Computed values

Cd4 S5 Zn1 [I4̄] | r2SCAN | shear modulus: 20 GPa | elastic modulus: 54 GPa
CaGa [Cmcm] | r2SCAN+rVV10 | shear modulus: 29 GPa | elastic modulus: 70 GPa
N3 Ta1 Zn2 [Cmc2₁] | r2SCAN+rVV10 | shear modulus: 59 GPa | elastic modulus: 159 GPa
AlB [R3m] | r2SCAN | shear modulus: 82 GPa | elastic modulus: 206 GPa
Hg1 O1 Tm1 [P4/nmm] | r2SCAN | shear modulus: 31 GPa | elastic modulus: 82 GPa
Ca1 Ga2 P2 [P6₃/mmc] | r2SCAN | shear modulus: 54 GPa | elastic modulus: 129 GPa
F5 Sr2 [Ibam] | r2SCAN | shear modulus: 39 GPa | elastic modulus: 99 GPa
Bi3 Sc4 Te1 [Cmmm] | r2SCAN+rVV10 | shear modulus: 40 GPa | elastic modulus: 99 GPa
half-Heusler NbFeSb | r2SCAN+rVV10 | shear modulus: 91 GPa | elastic modulus: 235 GPa
Al2 Cu1 Se4 [I4̄2m] | r2SCAN+rVV10 | shear modulus: 21 GPa | elastic modulus: 54 GPa
La4 Pt1 Te3 [Cmmm] | r2SCAN | shear modulus: 26 GPa | elastic modulus: 67 GPa
YCoSb2 [P4/nmm] | r2SCAN | shear modulus: 44 GPa | elastic modulus: 111 GPa
P4 S3 [Pnma] | r2SCAN+rVV10 | shear modulus: 6 GPa | elastic modulus: 15 GPa
Fe1 K2 O4 [Pnma] | r2SCAN+U | shear modulus: 15 GPa | elastic modulus: 40 GPa
Cu6 Sc1 Si2 [P4/mmm] | r2SCAN | shear modulus: 48 GPa | elastic modulus: 129 GPa
Nb3 Pd1 [Pm3̄n] | r2SCAN | shear modulus: 76 GPa | elastic modulus: 202 GPa
CuInCr4Te8 [F-43m] | r2SCAN | shear modulus: 26 GPa | elastic modulus: 67 GPa
Ir1 O8 Ru3 [Immm] | r2SCAN | shear modulus: 108 GPa | elastic modulus: 285 GPa
Bi2 Ir1 [P2₁/c] | r2SCAN+rVV10 | shear modulus: 58 GPa | elastic modulus: 147 GPa
K1 Nb3 O8 [P2₁/c] | r2SCAN | shear modulus: 45 GPa | elastic modulus: 115 GPa
BeZnGe2As4 [I-42m] | r2SCAN+rVV10 | shear modulus: 51 GPa | elastic modulus: 125 GPa
Gd5 Te7 [P1̄] | r2SCAN | shear modulus: 24 GPa | elastic modulus: 58 GPa
Mg2Pt3O8 [P63mc] | r2SCAN | shear modulus: 61 GPa | elastic modulus: 161 GPa
Ta3W [Immm] | r2SCAN | shear modulus: 81 GPa | elastic modulus: 217 GPa